Calculated properties

PBEsol on r2SCAN geometries gives sodium impurity atoms dissolved in tetragonal Nb4N3 in I4/mmm (element-rich limits at μi = μi(pure element) or where a vacancy formation energy reaches zero, other compounds neglected) (remark: the same calculation in r2SCAN missed its lab check) an activation energy for Nb-vacancy-mediated diffusion at equilibrium under Nb-rich conditions, referenced to the most stable site of 5.74 eV and an activation energy for Nb-vacancy-mediated diffusion at equilibrium under N-rich conditions, referenced to the most stable site of 3.70 eV.